Calculated properties

- organosilicate glass (SiCOH) with 25% of its bridges as Si-CH2-Si (Si32C16O48H32 model), reaction Si-O + CH3OH → Si-OCH3 + H-O of one molecule with one Si-O bond, at one typical 1.62 Å bond of the attacked SiO4 unit, leaving O shared by 2 Si with a bond angle of 128°, product-state values: r²SCAN+rVV10 (remark: the glass is a bond-switching model) net atomic charge on the attacked Si (Bader) 3.26 e, Bader charge of the leaving oxygen -1.48 e, Bader charge of the oxygen from the molecule -1.40 e, Bader effective charge of the H atom that undergoes transfer 0.66 e
- B1 MgO, Zr_Mg defect, charge 0, spin 1, about D4h symmetry, nucleus: O with 6 Mg at 2.08 to 2.12 Å, 4.73 Å from the atom with the most spin, mean of 8 alike: r²SCAN on HSE06 geometries quadrupolar coupling constant χ of oxygen-17 0.31 MHz, atomic spin population (Voronoi partitioning) 0.001 electrons
- H-terminated Si(110) (one H per surface Si atom), etch step (*Si)(*SiH)2Si• + XeF2(g) → (*Si)(*SiH)2SiF + XeF(g) (the dangling bond taking F from XeF2), 1.25 nm² supercell: rev-vdW-DF2//r²SCAN+rVV10 (remark: r2SCAN+rVV10 missed its lab check on barriers; a barrierless path may exist; semilocal DFT tends to lower or remove radicals' barriers) ΔE‡ relative to the adsorbed reactants -0.04 eV, barrier height relative to the separated reactants -0.36 eV
- bare Al(111), ordered monolayer of the phosphonic acid C12H24F3O3P (R-PO(OH)2 → RPO3H* + ½ H2, R = 12,12,12-trifluorododecyl), 4.84 molecules per nm², 1 per cell: rev-vdW-DF2 N_gauche in the tails 0 per cell, average number of bonds anchoring the adsorbate to the surface 2 per molecule, mean d(O_mol–Al_surf) 1.96 Å
- intermediate in the aqueous cleavage of the Ga-O bond of Ga(OH)2(H2O)-OSn(OH)3 (a cluster model of an oxide of In, Ga, Zn or Sn, such as IGZO or ITO) by HF with H3O⁺, 3 further explicit waters, etchant at 1 mol/L, its parts already together, a path on which the metal first binds the new group; at this point: with the bond whole and a new group other than water on the metal: B3LYP-D4/C-PCM ∠(new ligand–central atom–leaving group) 173 °
- HfB2 (#191), vacancy-assisted Os migration, replacing hafnium, with a hafnium-site vacancy as its partner: RPBE on r²SCAN geometries (remark: the same calculation in r2SCAN missed its lab check; may not be converged with the cell's size; an upper bound) activation energy of diffusion at a fixed vacancy concentration 4.54 eV
- wurtzite GaN (P63mc), Al on Ga's site next to Cd on Ga's site, charge 0, spin 1/2, about Cs symmetry, nucleus: N with 3 Ga at 1.94 to 1.95 Å and 1 Cd at 2.26 Å, with the most spin: hybrid DFT (HSE06) ¹⁴N isotropic hyperfine coupling constant 21.1 MHz, ¹⁴N dipolar HFCC A_dip (A∥ = A_iso + 2A_dip) 27.8 MHz, ¹⁴N nuclear quadrupole coupling constant 3.88 MHz, asymmetry of the EFG tensor 0.04, atomic spin population (Voronoi partitioning) 0.578 electrons, N_s↑ − N_s↓ in the atom's PAW sphere 0.015 electrons
- a-In–Ga–Zn–O with cation ratio In:Ga:Zn = 3:2:1, O atom (bonded to 2 In and 2 Zn; to 3 In and 2 Zn without the defect; 2.60 Å from the defect) at an O vacancy (charge 0; the missing O was bonded to 1 In, 1 Ga and 1 Zn; nearest metals Zn at 1.6 Å, Ga at 1.6 Å, In at 2.2 Å, Ga at 3.2 Å and Ga at 3.7 Å): LAK on r²SCAN geometries (remark: such values missed their lab check; a learned potential made the glass) ¹⁷O C_Q 1.62 MHz
- clean Cu(100), ordered monolayer of the thiol C6H5F9S (R-SH → RS* + ½ H2, R = 1H,1H,2H,2H-perfluorohexyl), Γ = 2.25 molecules nm⁻², 1/cell: rev-vdW-DF2 (remark: this kind of calculation missed its lab check; without the metal adatoms that real thiolates bind) adlayer thickness from the outermost atom of the uncoated surface to that of the adsorbates, disregarding hydrogen 6.9 Å
- the reaction SiH3Cl* → SiH2Cl* + H* on Si-terminated tetragonal MoSi2(112) precovered with 19.4 Mo per nm², 1.24 nm² cell: r²SCAN+rVV10//rev-vdW-DF2 (remark: the same calculation in rev-vdW-DF2 missed its lab check on clean surfaces' barriers; the path may rise further; only an estimate, as no saddle converged) E_TS relative to the gas-phase reactant -0.79 eV
- O at an interstitial site in amorphous In-Ga-Zn oxide (In:Ga:Zn = 2:3:1 at. ratio), site hosting a peroxide anion at net defect charge 0, cation–O distances 2.09 Å (Ga), 2.26 and 2.42 Å (both In) for one atom, 2.18 and 2.28 Å (both In) for the other: HISS (remark: a learned potential made the glass; not checked against measurements, and a related check on crystals missed; one site in one model; includes a lasting rearrangement of the glass) (0/2−) transition level below the conduction band 1.79 eV, (0/2−) transition level above the valence band 1.99 eV
- AlAs (space group F-43m) doped with 6.8×10²⁰ cm⁻³ Cd occupying 3.12% of the Al sublattice, neutral dopants arranged periodically, cell fixed to the undoped r2SCAN cell: DFT (r2SCAN) (remark: the same calculation in HSE06 missed its lab check) SOC-induced change in optical effective mass (undoped host, rigid bands, same hole concentration) 25 %
- ordered Ga0.125Al0.875N (#8), Nb_Ga defect, alloy with ordered site occupancies: hybrid DFT (HSE06) closest niobium–nitrogen distance, charge state -1 2.08 Å, displacement of Nb from the lattice site in charge state -1 0.18 Å
- the reaction iPr-dad* → CH3CH(CH3)NCHCNCH(CH3)CH3* + H* on Co/Si-terminated CoSi2(110), iPr-dad: 1,4-diisopropyl-1,4-diazabutadiene: harmonic transition-state theory on r²SCAN+rVV10//rev-vdW-DF2 (remark: the same calculation in rev-vdW-DF2 missed its lab check on barriers) log10 of the rate constant of the forward reaction in s⁻¹ at 200 °C 8.9, log10 of the rate constant of the forward reaction in s⁻¹ at 300 °C 9.7, log10 of the rate constant of the forward reaction in s⁻¹ at 400 °C 10.3, log10 of the reverse reaction rate per site in s⁻¹ at unit coverages and 300 °C 6.1, log10 of the reaction probability per gas-surface collision at 300 °C 0.0
- bixbyite Y2O3, (F_O–V_O) defect complex, charge 0, spin 1/2, about C1 symmetry, nucleus: Y with 4 O at 2.22 to 2.35 Å and 1 F at 2.58 Å, with the most spin: r²SCAN on HSE06 geometries (remark: hardly checked against measurements for such a metal; the orbital term is left out, and may be large; the isotropic part lacks core polarization) isotropic hyperfine constant a of yttrium-89 -48.9 MHz, ⁸⁹Y dipolar hyperfine coupling constant T (A∥ = A_iso + 2T) -4.55 MHz
- hydroxylated β-Ga2O3(010), with 5.8 terminal OH and 5.8 bridging OH per nm², surface Ga atom (bonded to 4 O, and to 2 O of the adsorbate; 1.9 Å below the adsorbate-free surface's top heavy atom) beside the adsorbed product of the step OH* + AcOH → OAc* + H2O, coverage 0.73 per nm²: PBEsol ΔSCF on r²SCAN+rVV10 geometries (remark: its lab check passed, but had no case like this; the product may have lower forms) ΔBE(Ga 2p3/2) vs. the substrate peak 0.06 eV
- a-In–Ga–Zn–O with cation ratio In:Ga:Zn = 1:4:1, O atom (bonded to 2 Ga and 2 Zn; 2.87 Å from the defect) at interstitial H (charge +1; as a hydroxyl; nearest metals Ga at 2.3 Å, Zn at 2.4 Å, Zn at 2.4 Å, Ga at 2.7 Å and Ga at 3.0 Å): DFT (r2SCAN) (remark: such values missed their lab check; a learned potential made the glass) ¹⁷O C_Q 4.32 MHz, asymmetry η_Q of the quadrupole coupling tensor 0.61
- Pt2Si (#139), under [100] uniaxial tensile stress: DFT (r2SCAN) dilatation at 9.7% applied strain in tension 2.6 %
- wurtzite AlN (P63mc), Mo on Al's site, net spin 2 μB at charge +1 and 1 μB at charge 0: HISS (remark: the spin is unsure; such values missed their lab check) emission FWHM at 0 K for electron capture in charge state +1 0.50 eV, emission linewidth at 0 K for hole capture by the 0 charge state 0.51 eV
- SiH3Cl adsorbed on Si-terminated tetragonal WSi2(112) precovered with 9.6 Si per nm², 1.24 nm² cell: rev-vdW-DF2 (remark: this method missed its lab check on clean surfaces) binding energy to the surface (negative if bound) -0.57 eV, adsorption energy relative to that on the clean surface (positive = destabilized) -0.24 eV
- initially clean m-ZrO2(001) after O → 2 F exchange at 11.2 O/nm² (rearranged structure), removal of one surface atom as ZrF4(g), surface unit cell of 1.07 nm²: rev-vdW-DF2//r²SCAN+rVV10 (remark: not checked against measurements; a rebuilt layer, which a real surface needn't reach; an upper bound) E_rem, lowest value among the sites found, any ligands sourced from the surface 5.02 eV
- Cd-doped wurtzite ZnS with Cd on 41.7% of cation sites, no applied stress, one SQS realization with cell contents Zn28Cd20S48: r²SCAN+rVV10 mass density 4.507 g/cm³, effective polar phonon frequency for E ⊥ c 257 cm^-1, effective polar phonon frequency parallel to c 254 cm^-1
- thermal ALD of Mo on Mo(111) from Mo(CO)6, then O2, then H2, doses: 10 Pa for 2 s then 100 Pa for 10 s then 100 Pa for 10 s, with 5 s purges: a mean-field microkinetic model on RPBE//rev-vdW-DF2 (worse than guessing on published processes) (remark: this model missed its lab check; the model has no sink for the precursor's carbon, so any that stays limits growth; saturation is unsure, as dense layers rebuild the surface; unlimited, CVD-like growth from an endless supply of gas, with solid Mo2C favoured; the outcome rests on a by-product's vapour pressure, which is very unsure) net growth per cycle of molybdenum at a deposition temperature of 300 °C 6400 atoms/nm²
- a bilayer of GaSe-type Ga2SSe (S-Ga-Ga-Se from the bottom) on SnS2 sliding from AbC AccA to AbC BaaB stacking, sites lettered from the bottom, anions in capitals, strained to a common lattice: DFT (LDA) (remark: not checked against measurements) a 3.620 Å, change in the potential step ΔV = V(vacuum above) − V(vacuum below) -72.6 mV, switchable P_2D (half the absolute change in vertical dipole per area) 0.322 pC/m, sliding barrier out of AbC AccA stacking 17.79 meV per unit cell, energy barrier per interface area for sliding out of AbC AccA stacking 1.568 meV/Å², ΔE_s per unit cell, starting from AbC BaaB stacking 14.25 meV per unit cell
- otherwise H-terminated diamond (110) surface, reaction SiH3* → SiH3(g) (desorption of a radical) at a surface C atom, next to an H-covered C atom, in-plane cell area 1.07 nm²: r²SCAN+rVV10 (remark: not checked against measurements) desorption energy 2.64 eV
- the aqueous cleavage of the Si-H bond of Si-H on the dimer of a nine-atom cage cut from Si(100) and capped with H (a cluster model of silicon) by HF2⁻ with NH4⁺, 3 further explicit waters, etchant at 1 mol/L, its parts already together, associative path: ωB97M-V/SMD//B3LYP-D4 (remark: this method missed its lab check; the vibrations don't confirm a saddle) Gibbs activation energy ΔG‡ of TS1 measured from the separate reactants (2 H transfers with formation of the Si-F bond, 25 °C) 81.8 kJ mol⁻¹
- gas-phase ligand exchange Ti(N(CH3)2)3Cp + SiH2Cl2 → Ti(N(CH3)2)2CpCl + SiH2ClN(CH3)2: ωB97X-D3(BJ) distance between the newly bonded Ti and Cl atoms in the first product 2.29 Å, BO_Mayer(Ti–Cl) of the new bond in product 1 1.06, q_Hirshfeld(Ti) in product 1 0.39 e, length of the new silicon–nitrogen bond in the second reaction product 1.70 Å, Mayer bond order of the new Si-N bond in the second product 1.21, Hirshfeld charge on Si in the second product 0.36 e
- the reaction CH3OH* → CH2OH* + H* on Rh(111) precovered with 1.9 (Cp) per nm², 1.57 nm² cell: r²SCAN+rVV10//rev-vdW-DF2 (remark: the same calculation in rev-vdW-DF2 missed its lab check on clean surfaces' barriers; any barrier to entering the layer is left out; the slab's lower magnetic state isn't used) E_TS relative to the gas-phase reactant -0.02 eV
- bare tetragonal SrTiO3(001), SrO-ended, ordered monolayer of the thiol C18H38S (R-SH → RS* + H*, R = octadecyl, H* on a surface anion), 4.95 molecules per nm², 3 per cell: rev-vdW-DF2 (remark: protons moved, so the layer isn't quite the equation's product) N_gauche in the tails 0 per cell, average number of bonds anchoring the adsorbate to the surface 2 per molecule, mean d(S_mol–Sr_surf) 3.14 Å
- the reactant complex of the gas-phase protolysis GaF3 + HN(CH3)2 → Ga(N(CH3)2)F2 + HF, singlet: ωB97M-V//ωB97X-D3(BJ) (remark: not checked against measurements) ΔH(298 K) relative to separated reactants -180.0 kJ mol⁻¹
- non-crystalline Ga-Zn oxide of metal composition Ga:Zn = 2:1, O atom (bonded to 2 Ga and 1 Zn; 3.30 Å from the defect) at an O vacancy (charge 0; the missing O was bonded to 2 Ga and 2 Zn; nearest metals Zn at 2.1 Å, Ga at 2.2 Å, Ga at 2.2 Å, Zn at 2.3 Å and Ga at 3.5 Å): LAK on r²SCAN geometries (remark: such values missed their lab check; a learned potential made the glass) ¹⁷O C_Q 4.52 MHz
- HfO2(-111) (monoclinic, hydroxylated, 2.3 terminal OH + 2.3 bridging OH + 2.3 H2O per nm²), Cl atom (bonded to Si, and to Hf of the surface; accepting an H bond from O) of intact adsorbed SiMe3Cl, surface concentration Γ = 0.76 nm⁻²: r²SCAN+rVV10 chlorine–silicon bond length 2.12 Å, Cl(adsorbate)-Hf(surface) bond distance 3.06 Å, H···acceptor distance of the hydrogen bond accepted from O 2.56 Å, perpendicular height above the outermost heavy atom of the adsorbate-free substrate 1.0 Å